Simulation summary

DFT-PBEsol predicts that Hf8V (I4/mmm) has a mean atomic volume of 20.4 Å3/atom.
DFT-PBEsol gives In2BiP (P-4m2) a mean atomic volume of 31.1 Å3/atom.